## w-AlN, Mg_Al–Si_Al complex, charge +1, spin 1/2, about C1 symmetry, nucleus: Al with 4 N at 1.86 to 1.91 Å, 1.9 Å from the atom with the most spin
r2SCAN on HSE06 geometries results
remark: the sign means little, as η is near 1
quadrupole coupling eQVzz/h of ²⁷Al: -4.27 MHz

## alpha-Al2O3 (R-3c), Ge on Al's site next to N on O's site, charge -1, spin 1/2, about C1 symmetry, nucleus: Al with 6 O at 1.84 to 2.00 Å, 3.42 Å from the atom with the most spin
HSE results
remark: this charge is never the stable one
quadrupole coupling eQVzz/h of ²⁷Al: -4.39 MHz
field-gradient asymmetry η: 0.40
net spin on the atom (in its Voronoi cell): 0.004 electrons
net s spin on the atom (in its PAW sphere): 0.001 electrons
net p spin on the atom (in its PAW sphere): 0.002 electrons
net d spin on the atom (in its PAW sphere): 0.001 electrons